coincidence interface of Cu(111) with N-terminated TiN(111), 4:3 coincidence cell, rotation angle 30°, TiN strained by -2.4% and -2.4%
functional: DFT-r2SCAN
remark: an idealized interface
closest Cu-N contact distance between the two sides of the interface: 1.90 Å
closest Cu-Ti contact distance between the two sides of the interface: 2.81 Å